Computed values

Within HSE06 on r2SCAN geometries, an O atom (bonded to 2 In and 2 Ga; 3.82 Å from the defect) at interstitial H (charge -1; as H on metal; nearest metals In at 1.9 Å, In at 2.2 Å, In at 2.5 Å, In at 2.6 Å and Zn at 3.2 Å) in amorphous 4:1:1 indium-gallium-zinc oxide (remark: such values missed their lab check; a learned potential made the glass; usually not the lowest form at this charge; includes a lasting rearrangement of the glass) is found to have a quadrupole coupling C_Q of ¹⁷O of -2.39 MHz.
Within CCSD(T)//ωB97X-D3(BJ), electron-impact ion-pair formation from gas-phase ReO2F2 giving ReO2F⁺ and F⁻ (remark: not checked against measurements; some of this molecule's thresholds have a large triples correction) is found to have a thermochemical threshold energy at 0 K of 10.93 eV.
O2 as a molecular interstitial in an amorphous oxide with cation composition In:Zn = 1:2 (at a site beside a void where it rests at charge 0 as a triplet O2 molecule, with O bonded to Zn at 2.17 Å, Zn at 2.43 Å, and O bonded to no metal) was studied in HSE06 (relaxed in HSE06) (remark: a learned potential made the glass; not checked against measurements, and a related check on crystals missed; one site in one model), where its effective correlation energy U equals 0.86 eV.
Within RPBE//rev-vdW-DF2, the reaction Al(C2H5)3* → Al(C2H5)2* + C2H5* on Al/Ni-terminated NiAl(110) precovered with 6.4 Cl per nm² (lateral cell area: 0.94 nm²) (remark: the layer rearranges into a higher form than its reference, and a lower one may exist; it may split as it lands; the search may have missed a lower arrangement of the layer; the reactant is unbound in this method, so this means little) is found to have an activation barrier from the adsorbed reactant of 0.87 eV.